First-principles data

Compound; Space group; Case; Functional; Remark; Result
a shorted capacitor of polar (Pca21) HfO2 (001) between W(110) electrodes; -; 8 cation planes thick, bcc W strained to fit the film, abrupt single-domain model, polarization counted from cubic fluorite, with 1/2 O added and 1/2 H added for each outermost cation at its top interface; TASK on r2SCAN+rVV10 geometries; not checked against measurements; difference in average electron barrier height of the two interfaces (polarization up minus down) -0.32 eV
amorphous In-Ga-O with In:Ga = 1:5; -; O atom (bonded to 3 Ga at 1.82 to 1.93 Å), sample 6, generated by quenching, no defect introduced; r²SCAN; "such values missed their lab check; a learned potential made the glass"; "¹⁷O NMR quadrupolar coupling parameter C_Q 6.31 MHz; η (EFG) 0.20"
(0001) face of β-Si3N4 bearing 6.0 NH2 and 6.0 NH per 100 Å²; -; "reaction N-GaEt2* + N2H4 → N-GaEt(NHNH2)* + C2H6 (co-reactant's ligand exchange; following N-H* + GaEt3 → N-GaEt2* + C2H6; the grafted Ga is bonded to one N and one NH2 of the surface), in-plane supercell area of 1.50 nm²"; rev-vdW-DF2//r2SCAN+rVV10; not checked against measurements; "pre-reaction adsorption energy (negative = energetically favorable) -0.55 eV; net energy change from isolated reactants to isolated products -0.59 eV; reaction energy from separated reactants to separated products at the most favorable site found -1.04 eV; ΔE_rxn from separated reactants to products still adsorbed on the surface -0.85 eV; energy change on desorption of the product molecule (adsorbed → gas) 0.26 eV"
bare Ag(111); -; ordered monolayer of the phosphonic acid C2H7O3P (R-PO(OH)2 → RPO3H* + ½ H2, R = ethyl); BEEF-vdW on rev-vdW-DF2 geometries; "not checked against measurements; a small difference, which magnifies errors"; "grafting energy per additional molecule between grafting densities of 3.47 and 3.97 nm⁻² (negative = favourable) -1.3 eV; grafting energy per additional molecule between grafting densities of 3.97 and 4.63 nm⁻² (negative = favourable) 0.4 eV"
cubic In2O3; -; Si_In-Zn_In, charge +1, spin 1/2, on the In site with 6 O at a mean 2.19 Å and the In site with 6 O at a mean 2.19 Å, about C1 symmetry, nucleus: Si with 4 O at 1.65 to 1.68 Å, part of the defect, 2.63 Å from the atom with the most spin; r2SCAN on HSE06 geometries; "a lower, rearranged state exists; the isotropic part lacks core polarization"; "isotropic part of the ²⁹Si hyperfine tensor 16.7 MHz; b(²⁹Si) (A∥ = a + 2b) -0.50 MHz"
amorphous 2:1:3 indium-gallium-zinc oxide; -; "O atom (neighbours Zn at 1.94 Å (which has 4 O), Ga at 1.96 Å (5 O), Zn at 2.03 Å (4 O), Zn at 2.06 Å (5 O); 3.04 Å from the defect) at an O vacancy holding one H (charge +1; as H on metal; the missing O was bonded to 1 In and 2 Zn; nearest metals Zn at 1.8 Å, In at 2.0 Å, Zn at 2.6 Å, Zn at 3.4 Å and Zn at 3.4 Å)"; HSE06 on r2SCAN geometries; "such values missed their lab check; a learned potential made the glass"; "¹⁷O NMR quadrupolar coupling parameter C_Q -2.79 MHz; η (EFG) 0.51"
vapor-phase conversion of ReCl5 to Re(N(CH3)2)Cl4 by protonolysis with HN(CH3)2 (byproduct HCl); -; -; ωB97X-D3(BJ); -; "reaction entropy change ΔS at 298 K and a pressure of 1 bar -10.9 J/(mol K); ZPE contribution to the enthalpy of reaction -11.5 kJ mol⁻¹"
α-quartz SiO2; P3221; C on Si's site next to a vacancy of O, net spin 1 μB at charge +1 and 0 μB at charge 0, in a metastable form at charge 0; r²SCAN; "one charge is never the lowest (negative U); one vibration describes it poorly; from an extrapolated curve; such values missed their lab check"; SHR in charge state +1, from the geometry of charge state 0 130